(111) face of silicon with Br at a coverage of 5.2 nm⁻² substituting for H in an original termination of one H per outermost atom, recoil ejection of SiBr from the surface, single trajectory, recoil energy 16.42 eV, whole SiBr group kicked along the outward surface normal, 3 Si–Si bonds to the surface, group's Si atom 2.23 Å below the topmost atom, 1.15 nm² cell, 0 K by r2SCAN molecular dynamics => kinetic energy of the SiBr along the normal (at 82.49 fs) 6.60 eV, kinetic energy of the SiBr along the normal (at 95.69 fs) 6.01 eV